Computed values

At the rev-vdW-DF2 level, the bimolecular surface reaction of N(CH3)2 and HCOOH adsorbates to HN(CH3)2 and HCOO adsorbates on the (321) face of molybdenum (remark: not checked against measurements) shows a ΔE_rxn (species adsorbed separately) of -0.20 eV.
At the r²SCAN level, an O atom (bonded to 1 Ga and 3 Zn; 3.41 Å from the defect) at an O vacancy (charge 0; the missing O was bonded to 2 Ga and 1 Zn; nearest metals Ga at 1.4 Å, Ga at 1.6 Å, Zn at 2.2 Å, Ga at 3.3 Å and In at 3.3 Å) in underdense amorphous InGaZnO4 of density 5.24 g/cm³ (remark: not checked against measurements; a learned potential made the glass; with the core hole its sign may differ) shows a ΔE_B(O 1s, initial state) with respect to the pristine-film O average of 0.35 eV and an initial-state ΔBE(O 1s) vs. the same atom without the defect of 0.11 eV.
At the optB86b-vdW level, a 5-layer stack of BN in Ab Bc Ab Ba Ab stacking (anion positions in capital letters, lowest atomic plane first) (remark: not checked against measurements) shows a ΔV (electrostatic potential averaged over atomic sites, layer 2 − layer 1, counted from the bottom) of 157.0 mV, a ΔV (electrostatic potential averaged over atomic sites, layer 3 − layer 2, counted from the bottom) of -135.1 mV, a ΔV (electrostatic potential averaged over atomic sites, layer 4 − layer 3, counted from the bottom) of -3.3 mV and a ΔV (electrostatic potential averaged over atomic sites, layer 5 − layer 4, counted from the bottom) of -23.9 mV.
According to HSE, Ca-site Ga in alpha-calcium difluoride (remark: the host's gap may be too narrow; this method missed its lab check) has an ε(-1/+1) − E_v of 5.88 eV and an E_c − ε(-1/+1) of 3.57 eV.
At the rev-vdW-DF2//PBE0-D3(BJ) level, the gas-phase reaction BH2OCH(CH2N(CH3)2)(CH3) → CH3CHCHN(CH3)CH3 + BH2OH (remark: not checked against measurements) shows a ΔH_r(T = 298 K) of 77.6 kJ mol⁻¹.
At the HSE06 on r2SCAN+rVV10 geometries level, a free-standing (100) film of 6 cation layers cut from monoclinic (P21/c) HfO2 (with 1 HF taken up on each face per 27 Å² cell) (remark: this method missed its lab check; sensitive to the arrangement of H; the k-mesh can miss a band edge) shows a bulk-referenced ionization potential (average of the two surfaces) of 9.10 eV.
At the r²SCAN level, diffusion of the Al interstitial or interstitialcy along the Σ5 (310)[001] symmetric tilt grain boundary in diamond-cubic Si (charge +1) (remark: not checked against measurements; no finite-size charge correction; not relaxed in its magnetic state) shows a migration barrier along [1-30] of 0.81 eV and a minimum migration barrier over directions, relative to the bulk value of -0.71 eV.
According to GGA-PBEsol, the band of the O-H stretch of weakly hydrogen-bonded OH bonded to Si (the higher in wavenumber of 2 such; 2 modes per cell) at the reacting site after the step O-H* + HfCl4 → O-HfCl3* + HCl on SiO2(101) (α-cristobalite, 4.9 single silanols/nm²) (cell covering 1.6 square nanometres) (remark: not checked against measurements; the product may have lower forms; rough, from few k-points) has an in-plane infrared intensity I_x + I_y per cell of 650 km/mol.
According to ωB97M-V//r2SCAN+rVV10, the reaction OH* + pyrrole → NC4H4* + H2O on amorphous Al2O3 with 7.2 OH per nm² (1.11 nm² cell) (remark: not checked against measurements; one patch of a glass that a learned potential made; other bonds change too; the slab has a lower form) has an E(adsorbed products) − E(separated reactants) of -0.09 eV, an overall reaction energy, separated reactants to separated products of 0.94 eV and a desorption energy of the gaseous by-product of 1.03 eV.
According to GGA-PBEsol, wurtzite-structure GaN containing 4.17 at.% zinc and 4.17 at.% hafnium relative to total cations (fully relaxed, one Ga44Zn2Hf2N48 SQS, uniform switching through the layered hexagonal (P6_3/mmc) structure) (remark: the same calculation in r2SCAN+rVV10 missed its lab check; real films switch at far lower fields) has an intrinsic coercive field from the maximum slope of the switching path, forward of 34.6 MV/cm and an intrinsic E_c from the steepest slope of the path (backward) of 33.8 MV/cm.
According to scalar-relativistic r2SCAN, a single gas-phase pair of neutral Ne and As atoms (stationary As atom bombarded by Ne at the stated lab energy, classical treatment, repulsive wall only, lowest state found) (remark: not checked against measurements) has a nuclear stopping cross section at 127 eV of 116 eV Å², a nuclear stopping cross section at 381 eV of 210 eV Å², a nuclear stopping cross section at 1269 eV of 334 eV Å² and a nuclear stopping cross section at 3808 eV of 454 eV Å².
At the scalar-relativistic CCSD(T) level, a single gas-phase pair of neutral K and Ge atoms (lowest electronic state found, head-on collision, vs. center-of-mass energy) (remark: not checked against measurements) shows a distance of closest approach at 1000 eV of 0.523 Å and a distance of closest approach at 3000 eV of 0.3515 Å.